We ran r2SCAN on Ba₄Ge₃Si (space group Cm, monoclinic) (uniaxial [010] strain of +1.6%) and found that its largest Ge–ligand distance in the first coordination shell is 2.691 angstrom and its avg. transverse strain εT is -0.278 %.